We ran DFT-r2SCAN on TiSi₅N₈ (space group P-6, no. 174) and found that its B_0 is 226 GPa. When RhCsTe₂ (space group R-3m, no. 166) is calculated with r2SCAN+rVV10, the B_0 is 48 GPa. We ran r2SCAN+rVV10 on GaLa₁₂Si₅ (space group Immm, no. 71) and found that its B_0 is 44 GPa. We ran r2SCAN+U on Ca2FeScO6 (space group P21/c) and found that its B_0 is 166 GPa. We ran DFT-PBEsol on W₂NbB (space group Cmcm, no. 63) and found that its B_0 is 304 GPa. When Ni3CuAl4 (space group Im-3m) is calculated with DFT-r2SCAN, the B_0 is 169 GPa. When LaWN3 (space group C2/c) is calculated with DFT (LDA), the B_0 is 96 GPa. We ran r2SCAN+rVV10 on ZnPdTi₆ (space group P4mm, no. 99) and found that its B_0 is 125 GPa.